{"compound": "Ge3 Sn1", "space_group": "No. 122", "system": "neutral germanium monovacancy (next to 2 Ge and 2 Sn), 32-atom supercell, Ge-rich conditions", "method": "r2SCAN", "defect formation enthalpy ΔHf [eV]": 2.22}
{"compound": "Fe1 Ni1 Zn2", "space_group": "No. 99", "system": "neutral iron on the zinc site (next to 4 Ni and 8 Zn), 32-atom cell, chemical potentials of the pure elements", "method": "MACE-MPA-0 (machine-learned potential)", "defect formation enthalpy ΔHf [eV]": 0.45}
{"compound": "Hf10 Pt1 Sb5", "space_group": "No. 5", "system": "neutral hydrogen interstitial, 32-atom cell, chemical potentials of the pure elements", "method": "PBEsol", "defect formation enthalpy ΔHf [eV]": -0.80}
{"compound": "As1 La1 O1 Rh1", "space_group": "No. 129", "system": "neutral lanthanum monovacancy, 32-atom cell, chemical potentials of the pure elements", "method": "PBEsol", "defect formation enthalpy ΔHf [eV]": 6.10}